First-principles data

Task: estimate the r2SCAN result for a (11$\bar{2}$0)-oriented surface of InTi$_4$C$_2$P (P$\bar{6}$m2) (7.8 Å thick film).
Answer: work function 3.75 eV

Task: estimate the r2SCAN+D3(BJ)-ATM result for Ag substituting for Hg in HgGa2Se3Te (P1) (1 in 5) (remark: doubtful: the moment doesn't fit the electron count, so bands are partly filled on this k-mesh).
Answer: net spin moment of the cell 0.892 μB and largest spin moment on one atom 0.201 μB

Task: estimate the HSE06 result for a (010)-oriented surface of Al$_3$Cu$_2$NiHf$_2$Sc (Amm2) (11.1 Å thick film).
Answer: work function 3.51 eV

Q: What does HSE12s give for Se substituting for Te in Sc2SbTe (P4/mmm) (1 in 8)?
A: The density of states within about 0.4 eV of the Fermi level is 0.370 states/eV per atom.

Task: estimate the vdW-DF-cx result for a (001)-oriented surface of WMg$_3$N$_3$ (Cmcm) (4.4 Å thick film).
Answer: ionization potential 2.72 eV

Q: What does r2SCAN give for v$_{\mathrm{Pd}}$ (q = 0) (site 2 of 2) in Pd$_3$VTi$_4$ (P4/mmm) (cell size N$_{atoms}$ = 32) (remark: doubtful)?
A: The net spin moment of the cell is 0.000 μB and the largest spin moment on one atom is 0.001 μB.

Task: estimate the HSE12 result for In$_{\mathrm{Sn}}$ (q = 0) (4-fold site) in Sn$_3$InRh$_4$La$_2$ (P$\bar{4}$m2) (cell size N$_{atoms}$ = 30).
Answer: density of states within about 0.4 eV of the Fermi level 0.512 states/eV per atom

Q: What does HSE06 give for Sr substituting for K (14-fold site) in K5PdO2I (P4/mmm) (1 in 20)?
A: The computed widest gap near the Fermi level is 1.483 eV and the computed gap between filled and empty levels is 0.000 eV.

Task: estimate the r2SCAN+D3(BJ) result for YAgSSe (R-3m).
Answer: computed smallest direct gap 2.101 eV

Task: estimate the r2SCAN+SOC result for Te$_{\mathrm{Sb}}$ in ordered Sc$_2$As$_{0.5}$Sb$_{0.5}$Bi (P2/m) (1-in-4 replacement).
Answer: density of states within about 0.4 eV of the Fermi level 0.260 states/eV per atom

Q: What does PBEsol+DMFT give for NiFeY$_{10}$Te$_8$ (P4/m)?
A: The largest lasting moment of a d shell in the paramagnet is 0.337 μB, the largest instantaneous moment of a d shell is 1.730 μB and the mass enhancement of the quasiparticles is 1.041.

Q: What does PBEsol give for the (100) surface of HfMn4As2 (P42/mnm) (3.5 Å film) (remark: doubtful)?
A: The work function is 4.53 eV.

Task: estimate the N12-SX result for a neutral Sc-on-Y antisite (site 3 of 4) in YScN2 (Pmm2) (32-atom cell).
Answer: computed widest gap near the Fermi level 1.033 eV and computed gap between filled and empty levels 1.033 eV

Task: estimate the r2SCAN+rVV10 result for Hg$_{\mathrm{Cd}}$ (q = 0) (site 7 of 7) in ordered Cd$_{0.875}$Hg$_{0.125}$S (P3m1) (48 atoms per supercell, pure elements as reference).
Answer: formation energy 1.19 eV

Q: What does PBEsol give for SnPd$_7$ (Fm$\bar{3}$m)?
A: The density of states within about 0.4 eV of the Fermi level is 1.119 states/eV per atom.

Q: What does r2SCAN+SOC give for Al$_{\mathrm{Ge}}$ in Ga$_3$PdCa$_3$Ge$_2$ (P31m) (1-in-6 replacement)?
A: The density of states within about 0.4 eV of the Fermi level is 0.359 states/eV per atom.

Task: estimate the r2SCAN result for V$_{\mathrm{Ga}}$ (q = 0) in a sheet of GaRhSe$_3$ (cell size N$_{atoms}$ = 20).
Answer: net spin moment of the cell 1 μB and largest spin moment on one atom 0.328 μB

Q: What does r2SCAN give for the (100) surface of WMo3C4 (Pmn21) (4.3 Å film)?
A: The density of states within about 0.2 eV of the Fermi level is 0.607 states/eV per atom.

Task: estimate the r2SCAN result for Mn$_{\mathrm{Mg}}$ in InYMg (P31m) (1-in-9 replacement).
Answer: density of states within about 0.4 eV of the Fermi level 0.316 states/eV per atom, spin polarisation near the Fermi level -16.97 %, net spin moment of the cell 4.771 μB and largest spin moment on one atom 4.117 μB

Q: What does PBEsol give for MnCr$_5$Ta$_6$ (Immm)?
A: The volume is 14.3 Å³ per atom.

Q: What does HSE06 give for Pd$_{14}$CrV (P4/mmm)?
A: The density of states within about 0.4 eV of the Fermi level is 0.653 states/eV per atom, the spin polarisation near the Fermi level is 46.48 % and the largest spin moment on one atom is 3.541 μB.

Task: estimate the r2SCAN+D3(BJ)-ATM result for RhPdSrGe$_2$ (P4/nmm).
Answer: density of states within about 0.4 eV of the Fermi level 0.411 states/eV per atom

Task: estimate the MACE-MPA-0 (machine-learned potential) result for a neutral Ga interstitial in GaBPSb (P3m1) (36-atom cell, from the pure elements).
Answer: formation energy 1.69 eV

Q: What does r2SCAN give for Cr$_{\mathrm{Mn}}$ in SnMnTl$_2$Cl$_6$ (R$\bar{3}$) (1-in-4 replacement) (remark: not the ground state)?
A: The lattice constant a is 7.454 Å, the lattice constant c is 17.60 Å, the mean distance from the doped site to its 6 nearest neighbours is 2.464 Å and the change in volume per atom is -1.064 %.